Within hybrid DFT (HSE06), the fluorine vacancy neighboring the fluorine vacancy in fluorite CaF2 (energetically preferred configuration in each charge state) (remark: the supercell may bias an open shell's anisotropy; not checked against measurements) is found to have a change in defect formation energy at -1.5% volumetric strain under hydrostatic deformation, charge state +1, Fermi level at the VBM of 9 meV, a change in defect formation energy at +1.5% volumetric strain under hydrostatic deformation, charge state +1, Fermi level at the VBM of -14 meV, a strain-induced change in formation energy of the defect in charge state +1 with the Fermi level at the valence band maximum, most favourable orientation, (001) biaxial strain of -2% of 54 meV, a strain-induced change in formation energy of the defect in charge state +1 with the Fermi level at the valence band maximum, most favourable orientation, (001) biaxial strain of +2% of 56 meV, a change in defect formation energy at -1% strain under uniaxial stress along [110] for charge state +1, most favorable orientation, Fermi level at the VBM of 6 meV and a change in defect formation energy at +1% strain under uniaxial stress along [110] for charge state +1, most favorable orientation, Fermi level at the VBM of 6 meV.
Within one-shot HSE06 on r2SCAN+rVV10 orbitals and geometries, a free-standing (001) film of 6 cation layers cut from brookite (Pbca) TiO2 (indexed on a 9.2 × 5.4 × 5.1 Å cell, with 1 × (3 O replaced by 2 N) on each face per 50 Å² cell) (remark: not checked against measurements; the k-mesh can miss a band edge) is found to have a mean IE of the two faces of 7.38 eV.
Within RPBE//rev-vdW-DF2, the reaction SiH4* + I* → SiH3* + HI* on Si-terminated Mo5Si3(110) (remark: not checked against measurements) is found to have a Δ_rE for separately adsorbed species of 1.26 eV.
Within TASK, a complex of hydrogen with silicon-site nitrogen close to where Si2N2O meets (001)-oriented Si (depth in Si = 3.9 Å, relative to interface 1) (remark: one site in one model; shallow levels aren't counted; includes a wider rearrangement of the stack) is found to have an equilibrium charge state at E_F = E_VBM of Si of 1 e and a stable charge state at the Si CBM of 0.00 e.
the reaction SiH3CH3* → CH3* + SiH3* on Si-terminated TaSi2(10-12) precovered with 7.9 CH3 per nm² (simulation cell of 1.53 nm² in the surface plane) was studied in r2SCAN+rVV10//rev-vdW-DF2 (remark: the same calculation in rev-vdW-DF2 missed its lab check on clean surfaces' barriers; the surface itself rearranges; the layer rearranges into a lower form than its reference; an adsorbed state may be short-lived; the layer has a lower arrangement that the search missed; the barrier may be too high, as the path starts above the reactants' lowest state; counts from the reactant's rearranged layer; the top may be too high, as its layer is in a higher form than the reactant's; further bonds break past the saddle), where its intrinsic activation energy of the surface step, from the adsorbed reactant equals 2.37 eV.
An In atom (with a share of the trapped electrons; neighbours O at 2.09, 2.13, 2.15, 2.59 and 2.64 Å; nearest metal Ga at 2.57 Å; 3.07 Å from the defect) at an O vacancy holding one H (charge -1; as H on metal; the missing O was bonded to 1 In and 3 Ga; nearest metals Ga at 1.4 Å, Ga at 2.0 Å, Ga at 2.3 Å, In at 3.1 Å and Ga at 3.3 Å) in amorphous In-Ga mixed oxide with a molar In-to-Ga ratio of 1:2 was studied in LAK on r2SCAN geometries (remark: such values missed their lab check, which had only other elements; a learned potential made the glass; metals trap two of the electrons, and in HSE06 such forms are almost never as stable as charge +1), where its C_Q (e²qQ/h) of ¹¹⁵In equals 380 MHz and its electric-field-gradient (EFG) asymmetry η equals 0.57.
Within DFT (r2SCAN), an O atom (bonded to 2 Ga and 1 Zn; 2.80 Å from the defect) at an O vacancy holding one H (charge +1; as H on metal; the missing O was bonded to 3 Ga; nearest metals Ga at 1.7 Å, Ga at 2.3 Å, Ga at 2.5 Å, Ga at 2.9 Å and Ga at 3.3 Å) in amorphous Ga-Zn mixed oxide with a molar Ga-to-Zn ratio of 5:1 (remark: such values missed their lab check; a learned potential made the glass) is found to have a C_Q(¹⁷O) of 5.00 MHz and an electric-field-gradient (EFG) asymmetry η of 0.70.
Within binary-encounter-Bethe (BEB) theory on G0W0 levels//ωB97X-D3(BJ), gaseous ScHEt2 (name: diethylhydridoscandium) (remark: not checked against measurements) is found to have a total ionisation cross section σ_ion for 10 eV electrons of 0.616 Å², a total ionisation cross section σ_ion for 12 eV electrons of 1.72 Å², a total ionisation cross section σ_ion for 15 eV electrons of 3.74 Å², a total ionisation cross section σ_ion for 20 eV electrons of 7.66 Å², a total ionisation cross section σ_ion for 30 eV electrons of 12.9 Å² and a total ionisation cross section σ_ion for 50 eV electrons of 16.8 Å².
Within r2SCAN ΔSCF, aluminum on a lattice site neighboring the nickel interstitial in c-Si (charge -1, atom: Ni with 5 Si at 2.28 to 2.37 Å and 1 Al at 2.39 Å, part of the defect) (remark: such values missed their lab check, which had only other elements; one k-point can split like atoms by about 0.3 eV) is found to have a ΔE_B(Ni 2p) relative to Ni_i (q = 0) of -0.50 eV, an initial-state Ni 2p binding-energy shift with respect to the Ni interstitial with charge 0 of -0.46 eV and a core-hole screening contribution to the Ni 2p binding-energy shift with respect to the nickel interstitial with charge 0 of -0.04 eV.
rearranged bare monoclinic ZrO2(001) after adsorption of 0.9 HCl/nm² (lateral cell area of 1.07 nm²) was studied in r2SCAN+rVV10, where its n_bb,broken per simulation cell equals 0.
Phosphorus at the germanium position neighboring the germanium vacancy in α-quartz GeO2 (charge -1, C1 symmetry, local vibrational mode: the 3rd highest of 6 found about its light atoms, in a phonon gap) was studied in PBEsol at r2SCAN's lattice (remark: its lab check passed, but had no case like this; further local modes may be missing), where its vibrational frequency in the harmonic approximation equals 657 cm-1.
An O atom (bonded to 2 In and 1 Ga; 2.90 Å from the defect) at interstitial H (charge +1; as a hydroxyl; nearest metals Ga at 2.4 Å, In at 2.6 Å, In at 2.7 Å, In at 2.9 Å and In at 3.1 Å) in amorphous In-Ga mixed oxide with a molar In-to-Ga ratio of 3:1 was studied in DFT (r2SCAN) (remark: not checked against measurements; a learned potential made the glass; without the cell's charged background, about 0.2 eV higher per unit of positive charge; with the core hole its sign may differ), where its O 1s binding energy shift without final-state effects, relative to the O average in the defect-free film equals 0.03 eV and its initial-state ΔBE(O 1s) vs. the same atom without the defect equals 0.27 eV.